Task: estimate the DFT-r2SCAN result for Ba2TiO4 (P21/c).
Answer: formation energy -3.33 eV per atom
Measurements on it find a formation enthalpy of -2243 kJ/mol (298 K).